Simulation summary

According to PBEsol ΔSCF on r²SCAN+rVV10 geometries, an O atom (bonded to C and Hf; one of 3 alike) of intact adsorbed Hf(OMe)4 on amorphous SiO2 with 4.1 Si-CH3 per nm² (coverage 0.69 per nm²) (remark: not checked against measurements; one small patch, and a learned potential made the glass) has an O 1s binding energy shift relative to O bonded to C and Hf in gas-phase Hf(OMe)4 of -0.46 eV.

According to harmonic transition-state theory on RPBE//rev-vdW-DF2, AlFI2(ads) → AlFI(ads) + I(ads) on RhAl(110) with mixed Al/Rh termination (remark: a bond is so stretched that an adsorbate may be little more than its pieces) has a log10 of the forward rate coefficient in s⁻¹ at 200 °C of 11.2, a log10 of the forward rate coefficient in s⁻¹ at 300 °C of 11.4 and a log10 of the forward rate coefficient in s⁻¹ at 400 °C of 11.6.

According to transition-state theory on RPBE-D3(0) on r²SCAN+rVV10 geometries, one Ne atom on a free-standing trigonal prismatic (1H) WS2 monolayer with one top-plane S atom removed (remark: not checked against measurements; rough, by a factor of ten or more; no tunnelling) has a log10 of the number of permeation-barrier crossings per pore per second from feed gas at 1 bar and 25 °C of -157.5 and a log10 of the number of permeation-barrier crossings per pore per second from feed gas at 1 bar and 400 °C of -66.5.

At the optB88-vdW//rev-vdW-DF2 level, the reaction MoCl4* + Si* → MoCl3* + SiCl* on Si-terminated tetragonal MoSi2(112) (remark: the same calculation in rev-vdW-DF2 missed its lab check; the surface itself rearranges) shows a reaction barrier referenced to the separately adsorbed reactants of 0.60 eV.

At the rev-vdW-DF2 on r²SCAN+rVV10 geometries level, lone copper adatom on suspended monolayer 1H-MoSe2 with a molybdenum monovacancy (remark: the same calculation in r2SCAN+rVV10 missed its lab check) shows an adsorption energy at the most stable site, relative to the isolated atom (positive = bound) of 4.52 eV, a ΔETS for atom permeation, referenced to the gas-phase atom of -4.45 eV, a most favorable site energy, adatom on the perfect sheet as reference of -3.30 eV and a ΔETS for passing through the sheet (ref. adatom on pristine sheet) of -3.22 eV.

According to harmonic transition-state theory on rev-vdW-DF2, Ti(C2H5)Cl3* → TiCl3* + C2H5* on Al-terminated γ-TiAl(110) (remark: this method missed its lab check on barriers) has a log10 of the forward rate coefficient in s⁻¹ at 200 °C of 7.0, a log10 of the forward rate coefficient in s⁻¹ at 300 °C of 8.2, a log10 of the forward rate coefficient in s⁻¹ at 400 °C of 9.1 and a 300 °C reverse rate constant per site at unit coverages, log10(k/s⁻¹) of 10.0.

At the LAK on r²SCAN geometries level, an O atom (bonded to 1 In, 1 Ga and 2 Zn at 1.84 to 2.39 Å) in amorphous In-Ga-Zn oxide (In:Ga:Zn = 2:2:1) (defect-free, quenched sample 4) (remark: such values missed their lab check; a learned potential made the glass) shows a ¹⁷O NMR quadrupolar coupling parameter C_Q of -2.90 MHz.

At the r²SCAN+rVV10 level, the reaction [C2H3O2]* + Hf(MeCp)2Me2 → Me* + [C2H3O2]Hf(MeCp)2Me (Hf(MeCp)2Me2 = dimethylbis(methylcyclopentadienyl)hafnium) at a full inhibitor layer of acetic acid (bound by AcOH + NH2* → C2H3O2* + NH3; 4.3 per nm²), less one molecule per cell, on amorphous Si3N4 with surface densities of 4.3 NH2 and 4.3 NH per nm² (supercell area of 1.16 nm²) (remark: not checked against measurements; its edge-sharing tetrahedra may be unusually reactive; one patch of a glass that a learned potential made; the slab has a lower form) shows a reaction energy with the products still adsorbed, referenced to the separated reactants of -1.61 eV and a reaction energy to the fully separated products, referenced to the separated reactants of -0.80 eV.

According to r²SCAN on HSE06 geometries, Ti on In's site next to a vacancy of In in bixbyite In2O3 [Ia-3] (charge -1, spin 1/2, on the In site with 6 O at a mean 2.18 Å and the In site with 6 O at a mean 2.19 Å, about C1 symmetry) (remark: this charge is never the stable one) has an integrated spin density summed over all In sites of -0.03 electrons, an integrated spin density summed over all O sites of 1.03 electrons and an integrated spin density summed over all Ti sites of 0.00 electrons.

At the PBEsol on r²SCAN geometries level, a gold substitutional on nickel in NiAl [Pm-3m, #221] (remark: not checked against measurements) shows a solution energy of Au relative to bulk Au and bulk Ni of 1.03 eV.

According to optB88-vdW//r²SCAN+rVV10, the reaction RuCp2 → C10H9Ru* + H* (by C-H scission, with the H going to the surface's N; RuCp2 = bis(cyclopentadienyl)ruthenium) at a full inhibitor layer of pyridine (bound by pyridine → C5H4N* + ½ H2; 4.5 per nm²), less one molecule per cell, on pristine TiN(100) (supercell area of 1.78 nm²) (remark: not checked against measurements; other bonds change too; the inhibitors move aside, over an unknown barrier) has a reaction energy with the products still adsorbed, referenced to the separated reactants of 1.32 eV.

At the PBEsol (partly with r²SCAN force constants) + T-matrix and Boltzmann transport level, a cadmium substitutional on gallium in GaAs (charge state -1, free-carrier scattering neglected, defect concentration 1 × 10²⁰ cm⁻³) (remark: the same calculation in r2SCAN missed its lab check on dopants that give free carriers) shows an average inverse relaxation time for phonon-defect scattering at 0.5 THz (mass term only) of 0.0054 ns⁻¹, an average inverse relaxation time for phonon-defect scattering at 1 THz (mass term only) of 0.13 ns⁻¹, an average inverse relaxation time for phonon-defect scattering at 1.5 THz (mass term only) of 1.8 ns⁻¹, an average inverse relaxation time for phonon-defect scattering at 2 THz (mass term only) of 13 ns⁻¹, an average inverse relaxation time for phonon-defect scattering at 3 THz (mass term only) of 8.1 ns⁻¹ and an average inverse relaxation time for phonon-defect scattering at 4 THz (mass term only) of 2.4 ns⁻¹.

According to r²SCAN on r²SCAN+rVV10 geometries, a C atom (bonded to H, 2 C and Ru, and to Mo of the surface; C-C 1.52 to 1.53 Å, C-Ru 2.12 Å, C-surface Mo 2.29 Å; one of 2 alike) of intact adsorbed (benzene)(1,3-cyclohexadiene)ruthenium on clean Mo(110) surface (adsorption density 0.89 nm⁻²) (remark: partly dissociated, with a bond stretched by over 18%) has a ground-state q_Bader(C) of -0.27 e, a Bader charge on core-ionised C, counting the hole's positive charge of -1.06 e, an adsorbate Bader electron gain in the core-hole state (overstates charge transfer) of 0.77 and a spread of initial-state C 1s binding-energy shifts over like sites (maximum minus minimum) of 0.17 eV.

According to RPBE, an interstitial carbon atom in Rh [Fm-3m, #225] (remark: not checked against measurements) has a formation energy above that of the most favorable C site of 0.00 eV.

At the r²SCAN+rVV10 level, a slab model of the orthorhombic Pbcn HfO2 (011) surface (free-standing, 12 cation layers) (indexed with a = 4.9 Å, b = 5.7 Å, c = 5.2 Å, no adsorbates) (remark: not checked against measurements; the k-mesh can miss a band edge) shows a two-surface average ionization energy (IE) of 7.48 eV, an electron affinity χ (two-surface average) of 2.70 eV and a computed band gap (counting any surface states) of 4.78 eV.

According to HSE06 on r²SCAN geometries, an O atom (bonded to 2 In and 2 Ga at 1.86 to 2.32 Å) in amorphous indium gallium zinc oxide with an atomic ratio of In:Ga:Zn = 1:2:1 (non-defective cell, melt-quench realization 3) (remark: such values missed their lab check; a learned potential made the glass) has a ¹⁷O NMR quadrupolar coupling parameter C_Q of 2.32 MHz.

At the rev-vdW-DF2//r²SCAN+rVV10 level, the reaction C4H9S* + NH3 → BuSH + NH2* at a full inhibitor layer of butanethiol (bound by BuSH → C4H9S* + ½ H2; 6.1 per nm²) on clean Cu(111) surface (supercell area of 1.48 nm²) (remark: r2SCAN+rVV10 missed its lab check on layers' densities and losses; a higher saddle may lie on the way; other bonds change too) shows a maximum activation energy from any minimum along the reaction path of 1.09 eV.

According to r²SCAN, a Ga atom (bonded to 4 O; 2.71 Å from the defect) at an O vacancy holding two H (charge +2; as one H on metal and a hydroxyl; the missing O was bonded to 1 In, 1 Ga and 1 Zn; nearest metals Zn at 1.9 Å, In at 2.1 Å, Ga at 2.7 Å, Zn at 3.4 Å and Zn at 3.4 Å) in low-density amorphous InGaZnO4 (5.53 g/cm³) (remark: such values missed their lab check; a learned potential made the glass) has a ⁷¹Ga NMR quadrupolar coupling parameter C_Q of 21.3 MHz and a quadrupolar asymmetry of 0.68.

At the ωB97M-V/C-PCM//B3LYP-D4 level, the splitting of the Si–O linkage of Si(NHSiH3)(OSiH3)(OH)-OSiH3 (a molecular model of silicon oxynitride) by a molecule of H3PO4 in aqueous media (associative attack at 1 molar etchant, with 3 more water molecules included explicitly) (remark: this method missed its lab check) shows a ΔGRC relative to isolated reactants (T = 25 °C) of 34.7 kJ mol⁻¹, a relative free energy ΔG of the adduct IM1 at 25 °C (separated reactants taken as zero) of 2.8 kJ mol⁻¹, a ΔG(separated reactants → adduct Int2) at 25 °C of 61.9 kJ mol⁻¹, a free energy at 25 °C of the third activated complex (cleavage of the Si-O bond) with the separated reactants taken as zero of 68.7 kJ mol⁻¹ and a free energy of the product complex with respect to the isolated reactants at 25 °C of 28.6 kJ mol⁻¹.

According to DD-RSH-CAM, an aluminum substitutional on carbon in 3C-SiC [F-43m, #216] (remark: this method missed its lab check on levels) has a ZPL for capture of a valence-band hole (initial charge state -1) of 1.94 eV, a Franck-Condon shift dFC for capture of a hole by a center of charge -1 of 0.35 eV, a mean phonon energy of the q → q + 1 hole-capture transition with q = -1 of 80 meV, a lower-bound estimate of the Huang–Rhys parameter S for hole trapping in charge state -1 of 4.4, a classical hole capture barrier (q = -1) of 1.77 eV and a free-to-bound emission peak (radiative hole capture, initial q = -1) of 1.58 eV.

At the ωB97M-V/SMD//B3LYP-D4 level, the aqueous cleavage of the Si-O bond of Si(OH)3-OSiH3 (a cluster model of SiO2) by HF (1 further explicit water, etchant at 1 mol/L, associative path) (remark: this method missed its lab check; in ωB97M-V/SMD it lies below a neighboring minimum, so is no barrier from that side) shows a free energy at 25 °C of the third activated complex (cleavage of the Si-O bond) with the separated reactants taken as zero of 32.9 kJ mol⁻¹.

According to scalar-relativistic MP2, the Cu–Cd pair (neutral atoms, isolated) (for the lowest-energy unrestricted determinant found) (remark: unlike r2SCAN's) has a number of excess majority-spin electrons at a distance of 0.8 Å of 1.

According to optB88-vdW//rev-vdW-DF2, SiH3Cl/CoSi2(110) with mixed Co/Si termination (remark: the same calculation in rev-vdW-DF2 missed its lab check; some starts fell apart, so it may be short-lived) has an adsorption energy ΔE_ads (exothermic negative) of -0.49 eV and an E_f [SiH4(g)/HCl(g)/H2(g) reference] of -1.27 eV.

At the r²SCAN-D4//ωB97X-D3(BJ) level, the gas-phase insertion Co(tmeda)Cl2 + SiCl2 → Co(SiCl3)(tmeda)Cl (tmeda: tetramethylethylenediamine) (remark: the same calculation in ωB97M-V missed its lab check on transition metals' reaction enthalpies) shows a ΔH of reaction at 298 K of -154.3 kJ mol⁻¹.